First-principles data

Tl₅ScO₄ (space group No. 15); r²SCAN+rVV10; net magnetization: 0.00 μ_B/atom
Sr₂Fe₃As₄ (space group No. 68); r²SCAN; net magnetization: 0.27 μ_B/atom
Ag₂Cd(CN)₄ (space group No. 12); r²SCAN; net magnetization: 0.00 μ_B/atom
BaMo₃O₃N₂ (space group No. 115); r²SCAN; net magnetization: 0.00 μ_B/atom
Na₂Fe(SO₄)₂·2H₂O (space group No. 2); r²SCAN; net magnetization: 0.00 μ_B/atom
BiCu₂In₃Te₄ (space group No. 119); HSE; net magnetization: 0.00 μ_B/atom
CaAgBi (space group P63/mmc); r²SCAN; net magnetization: 0.00 μ_B/atom
Co₅O₈H₂ (space group No. 10); r²SCAN+U; net magnetization: 0.00 μ_B/atom
Mg₂Zr₆Pt (space group No. 139); r²SCAN; net magnetization: 0.00 μ_B/atom
Au₃I₂Br (space group No. 12); optB86b-vdW; net magnetization: 0.00 μ_B/atom
KAuTl₂ (space group No. 194); r²SCAN; net magnetization: 0.00 μ_B/atom
Na₁₀Hg₂O₇ (space group No. 42); r²SCAN; net magnetization: 0.00 μ_B/atom
Na2Pd3Pb4 (space group P6/mmm); r²SCAN; net magnetization: 0.00 μ_B/atom
NaMgFeF₆ (space group No. 51); r²SCAN+U; net magnetization: 0.00 μ_B/atom
Mn3NiN (space group P21/m); r²SCAN+rVV10; net magnetization: 0.00 μ_B/atom
NaFe2S3 (space group P21/m); r²SCAN; net magnetization: 0.00 μ_B/atom
KFeF₄ (potassium tetrafluoroferrate(III)) (space group No. 187); r²SCAN+U; net magnetization: 0.00 μ_B/atom
Sn₂P₂S₆ (tin hexathiohypodiphosphate) (space group No. 15); r²SCAN+rVV10; net magnetization: 0.00 μ_B/atom
CsLi₄Cl₅ (space group No. 216); GGA-PBE; net magnetization: 0.00 μ_B/atom
Pb₂V₅O₈(PO₄)₃ (space group No. 1); r²SCAN+U (remark: the magnetic order is undecided); net magnetization: 0.00 μ_B/atom
BeCoF₅ (space group No. 15); r²SCAN+U; net magnetization: 0.00 μ_B/atom
La₃Pd₄Ga₇ (space group No. 71); r²SCAN; net magnetization: 0.00 μ_B/atom
Cs₄Ca₄Br₇Cl₅ (space group No. 6); GGA-PBE; net magnetization: 0.00 μ_B/atom
CaAgI₃ (space group No. 166); r²SCAN+rVV10; net magnetization: 0.00 μ_B/atom
Co₃CrO₅(OH)₃ (space group No. 6); r²SCAN; net magnetization: 0.00 μ_B/atom
KAg₃S₂ (space group No. 164); r²SCAN+rVV10; net magnetization: 0.00 μ_B/atom
BiO₂ (dibismuth tetroxide) (space group No. 13); r²SCAN; net magnetization: 0.00 μ_B/atom
LaIr₃Zn₄ (space group No. 123); GGA-PBE; net magnetization: 0.00 μ_B/atom
WBeB (space group No. 62); r²SCAN; net magnetization: 0.00 μ_B/atom
Hf₂Zr₂In (space group No. 11); r²SCAN; net magnetization: 0.00 μ_B/atom
Ba₂AuI₅ (space group No. 12); HSE; net magnetization: 0.00 μ_B/atom
RhSbAs (space group P213); GGA-PBE; net magnetization: 0.00 μ_B/atom